Calculated properties

| Formula | Space group | System | Theory | HSE06 exfoliation energy per unit area with many-body dispersion (MBD-FI) [meV/Å^2] |
|---|---|---|---|---|
| Pb2TeI2 | R-3m | scheme: MBD-FI, parts: layers | HSE06+MBD-FI (on r2SCAN+rVV10's structures) | 8.1 |